{"formula": "Sr7In", "sg": "Pnma", "xc": "r2SCAN", "formation energy [eV per atom]": -0.16}
{"formula": "As8LiNa7Pt8S16", "sg": "P1", "case": "(-211) slab, against: InP", "xc": "r²SCAN+rVV10", "remark": "a learned potential puts a cut that couldn't be used 0.12 J/m² lower", "semilocal ionisation energy [eV]": 5.95, "semilocal electron affinity [eV]": 4.12}